Within vdW-DF3-opt2, the (11-20) surface of Sc4InSnC2 (P-6m2) (5.0 Å film) (remark: doubtful) is found to have a N(E) within ~0.2 eV of E_F of 0.392 states/eV per atom.

The (100) facet of NpCu₂Ge₂ (neptunium copper germanide) (I4/mmm, tetragonal) (8.0 Å film) was studied in r2SCAN, where its N(E) within ~0.2 eV of E_F equals 0.487 states/eV per atom, its spin polarization around the Fermi energy equals 35.12 % and its largest local spin magnetic moment μ_spin equals 3.962 μB.